DFT results

| Compound | Space group | Functional | Calculated band gap [eV] |
|---|---|---|---|
| SrBr2 | No. 136 | HSE06 | 5.62 |
| MgSiTeO5 | No. 2 | r2SCAN+rVV10 | 4.41 |
| Te2Se2O3 | No. 1 | r2SCAN+rVV10 | 1.27 |
| C-type Yb2Si2O7 | - | HSE06 | 4.80 |